{"formula": "HfZrIr₄Zn₂", "sg": "P4/mmm", "case": "Ti_{Zr}, 1 of 4 replaced", "xc": "r2SCAN meta-GGA", "lattice constant a [Å]": 4.427, "lattice constant c [Å]": 6.256, "mean distance from the doped site to its 8 nearest neighbours [Å]": 2.651, "change in volume per atom [%]": -1.280}
{"formula": "ordered Mg₀.₄Zn₀.₆S", "sg": "I4̄m2", "case": "(100) slab, 5.8 Å slab", "xc": "GAM", "remark": "doubtful: it includes the strain energy of another functional's geometry", "surface energy [J/m²]": 0.52}
{"formula": "Sr₂IrNiO₆", "sg": "I4/m", "case": "(100) slab, 5.5 Å slab", "xc": "r2SCAN+rVV10", "remark": "doubtful: it includes the strain energy of another functional's geometry", "surface energy [J/m²]": 1.55}
{"formula": "ytterbium dibromide", "sg": "Pbcn", "xc": "r2SCAN meta-GGA", "calculated smallest direct gap [eV]": 0.991}